Computed values

Crystal	Space group	Case	Method	μe along the field (Monte Carlo) [cm2/V·s]
CsInP	#12	bands: hse06, direction: fastest, kelvin: 300, field: 100, length: 50	ensemble Monte Carlo (on r2SCAN's valleys corrected by HSE06)	200
ordered BeTe0.25Se0.75	#121	bands: hse06, direction: fastest, kelvin: 300, field: 100, length: 50	ensemble Monte Carlo (on r2SCAN's valleys corrected by HSE06)	690